First-principles data

compound  case  theory  remark  initial-state Ga 1s core-level binding energy shift relative to the Ga average in the defect-free film [eV]  initial-state ΔBE(Ga 1s) vs. the same atom without the defect [eV]
glassy InGaZnO₄  Ga atom (bonded to 5 O; 3.08 Å from the defect) at interstitial H (charge +1; as a hydroxyl; nearest metals Ga at 2.5 Å, In at 2.7 Å, In at 2.8 Å, Ga at 3.1 Å and In at 3.1 Å)  r2SCAN meta-GGA  not checked against measurements; a learned potential made the glass; without the cell's charged background, about 0.2 eV higher per unit of positive charge; with the core hole its sign may differ  0.02  -0.01